Task: estimate the HSE result for the (010) surface of monoclinic NbS₂Cl₂ [C2/m] (top layer 2 Cl, then Nb, from the bulk band edges).
Answer: E_vac − E_VBM 6.90 eV

Task: estimate the r²SCAN result for the (01-18) surface of AgAlSe2 [R-3m] (ending in Se over AgAl, from the bulk band edges).
Answer: E_vac − E_VBM 6.29 eV

Task: estimate the HSE result for the (101̄4) surface of rhombohedral potassium hexanitroruthenate(II) [R3̄] (top layer O, then O, K (out of KN), N (out of KN), O and K, from the bulk band edges).
Answer: E_vac − E_VBM 6.65 eV

Q: What does HSE give for the (110) surface of Mg2SnSiP4 [I-4] (ending in MgSiP2 over P, from the bulk band edges)?
A: The E_vac − E_VBM is 6.06 eV.

Q: What does r²SCAN give for the (11-2) surface of KCu2H3Se2O10 [C2/m] (ending in half a plane of O over HO (out of HO2), CuHSeO2 (out of KCuHSe2O2), HO (out of HO2), half a plane of O and Cu, from the bulk band edges)?
A: The E_vac − E_VBM is 7.22 eV.

Task: estimate the HSE result for the (010) surface of orthorhombic Sc₂MnTeO₈ [Cmmm] (top layer 2 O, then MnSc₂TeO₄, from the bulk band edges).
Answer: E_vac − E_VBM 8.51 eV

Task: estimate the HSE result for the (001) surface of triclinic Ba₂UO₁₀P₂ [P1̄] (top layer P, then O, from the bulk band edges).
Answer: E_vac − E_VBM 8.83 eV

Task: estimate the r2SCAN+rVV10 result for the (001) surface of tetragonal CdHgMg₂Se₄ [I4̄2m] (top layer Hg (out of HgCd), then 2 Se, from the bulk band edges).
Answer: E_vac − E_VBM 6.08 eV

Q: What does r2SCAN+U give for the (010) surface of orthorhombic FeMgF₄ [Cmmm] (top layer F, then MgFeF₂, from the bulk band edges)?
A: The E_vac − E_VBM is 6.16 eV.

Task: estimate the r²SCAN result for the (101̄1) surface of ilmenite-type zinc metasilicate [R3̄] (top layer O, then Si, from the bulk band edges).
Answer: E_vac − E_VBM 8.54 eV

Q: What does r²SCAN give for the (010) surface of monoclinic IrCuSr₃O₆ [C2/c] (top layer Sr₂O₂, then Sr, from the bulk band edges)?
A: The E_vac − E_VBM is 2.48 eV.

Task: estimate the r²SCAN result for the (110) surface of monoclinic calcium magnesium disilicate [C2/c] (top layer O, then Ca, from the bulk band edges).
Answer: E_vac − E_VBM 7.59 eV